- CsK3Au2Sb2 in Pm, neutral K interstitial, 32-atom cell, from the pure elements: PBEsol (remark: doubtful) E_f 1.1 eV
- Al1 Pt3 Si4 Y2 in P-4m2, neutral Pt vacancy (V_Pt) (4-fold site), 30-atom cell, chemical potentials of the pure elements: HSE06 (remark: doubtful: it includes the strain energy of another functional's geometry) E_f 3.6 eV
- Al1 B3 N4 (11-20) in R3m, 6.7 Å thick: WC electron affinity χ 3.5 eV
- Cu1 S1 in F-43m: LAK computed electronic band gap 0.0 eV
- HfNi2Si2 in I4/mmm, Al substituting for Ni, 1 in 10: LDA DOS within ~0.4 eV of EF 0.437 states/eV per atom
- BaSrMgS2Br2 in Cmcm: r2SCAN (remark: doubtful) direction-averaged hole mass mh (harmonic mean) 0.785 m_0
- Fr4TlF5 in I4, neutral F vacancy (5-fold site), 40-atom cell: r2SCAN+rVV10 total magnetic moment per cell 1 Bohr magnetons, largest local magnetic moment (spin contribution) 0.181 Bohr magnetons
- Au1 Ba1 Ga2, (001)-oriented film, roughly 14 angstroms thick, using the ordered phase's crystallographic axes, outermost gallium atoms replaced by indium: r2SCAN DOS within ~0.2 eV of EF 0.611 states/eV per atom
- Ag1 Cu2 P1 Se4 in I-42m: HSE06 computed electronic band gap 1.3 eV
- BaMnWO6 in P312: r2SCAN largest local magnetic moment (spin contribution) 2.652 Bohr magnetons
- Mg1 Ni1 Si1 in P4/nmm, Au at the Ni position (Au_Ni), 1-in-8 replacement: r2SCAN cell length a 3.906 Å, cell length c 6.021 Å, average distance from the dopant site to its 4 nearest neighbors 2.496 Å, per-atom volume change ΔV/V0 2.901 %
- Pb7 Se3 Sn1 Te5 in P1, neutral Pb vacancy (V_Pb) (site 6 of 7), 32-atom cell, chemical potentials of the pure elements: PET-OMat-S (machine-learned potential) E_f 1.3 eV
- monoclinic Pt3Si (110), 13.6 Å thick: PBEsol E_surf 1.6 J/m^2
- Al3 Cu4 in R3: r2SCAN DOS within ~0.4 eV of EF 0.257 states/eV per atom
- Ag4 Al7 (001) in C2/m, 13.1 Å thick: r2SCAN E_surf 1.1 J/m^2
- Br3 F1 Fr6 H2 in Cm: HSE06 me* 0.43 m_0
- Sr2ZnO3 in Pnma: r2SCAN computed largest gap near EF 3.290 eV, computed highest occupied to lowest unoccupied eigenvalue gap 3.290 eV
- Cd2Al3InO8 in R-3m: HSE06 shear modulus (VRH average) 72.26 GPa, E_Hill 190.8 GPa, enthalpy of mixing ΔH_mix from the Fd-3m end members CdIn2O4 and CdAl2O4 21.92 meV atom⁻¹, ν_VRH 0.320, polycrystalline P-wave velocity 6.860 km/s, transverse wave speed cT in a polycrystalline solid 3.528 km/s
- Ca3IrIn3Ge2 in P31m, Si substituting for Ge, 1 in 6: PBEsol substitution energy E_sub 0.4 eV
- Al5 Co6 Ti1 in Cmmm: PBEsol elastic Debye temperature θD 568.7 K
- Ge1 Mn3 (10-11) in P63/mmc, 9.0 Å thick: HISS computed electronic band gap 0.0 eV; vs measured: bulk Ge1 Mn3 (phase not stated): band gap = 0 eV (a metal, no gap)
- F1 In1 O3 Se1 (001) in P-1, 13.0 Å thick: HSE06 IP 8.0 eV
- Ge1 S4 Se4 Sn3 in P1: SevenNet-l3i5+D3(BJ) (machine-learned potential) V/N 27 Å³ per atom
- Ag2 Ge1 Mg1 Se4 (100) in I-4, 11.9 Å thick: HSE06 (remark: doubtful: it includes the strain energy of another functional's geometry) E_surf 0.5 J/m^2